Calculated properties

## LaCuAs<sub>2</sub> [No. 129]
r2SCAN meta-GGA results
resistivity times mean free path along worst axis: 571 ×10⁻¹⁶ Ω m²

## NbCuGa [No. 139]
r2SCAN meta-GGA results
resistivity times mean free path along worst axis: 16.2 ×10⁻¹⁶ Ω m²

## CaY<sub>4</sub>Cu<sub>5</sub> [No. 123]
r2SCAN meta-GGA results
resistivity times mean free path along worst axis: 22.2 ×10⁻¹⁶ Ω m²

## CuAu<sub>5</sub> [No. 38]
r2SCAN meta-GGA results
resistivity times mean free path along worst axis: 9.92 ×10⁻¹⁶ Ω m²

## Sc4Pd3Au [R-3m]
r2SCAN meta-GGA results
resistivity times mean free path along worst axis: 10.3 ×10⁻¹⁶ Ω m²

## NbRu [Pmma]
r2SCAN meta-GGA results
resistivity times mean free path along worst axis: 54.8 ×10⁻¹⁶ Ω m²

## La<sub>2</sub>Ce<sub>3</sub>AcN<sub>6</sub> [No. 12]
r2SCAN meta-GGA results
resistivity times mean free path along worst axis: 42.2 ×10⁻¹⁶ Ω m²

## MgZrCo [Cmcm]
r2SCAN meta-GGA results
resistivity times mean free path along worst axis: 42.8 ×10⁻¹⁶ Ω m²

## Rh<sub>3</sub>Al<sub>16</sub> [No. 68]
r2SCAN meta-GGA results
resistivity times mean free path along worst axis: 48.2 ×10⁻¹⁶ Ω m²

## Sc<sub>4</sub>CoPt<sub>2</sub> [No. 166]
r2SCAN meta-GGA results
resistivity times mean free path along worst axis: 20.1 ×10⁻¹⁶ Ω m²

## W3MoFe8 [P3m1]
r2SCAN meta-GGA results
resistivity times mean free path along worst axis: 16.1 ×10⁻¹⁶ Ω m²
spin polarisation of current: -5 %

## NiHfON [No. 11]
r2SCAN meta-GGA results
resistivity times mean free path along worst axis: 218 ×10⁻¹⁶ Ω m²